DFT results

crystal & space group & functional & hole mass (harmonic mean over directions) [m_e] \\
\hline
AlB2AsPSb & No. 8 & LMBJ & 0.312 \\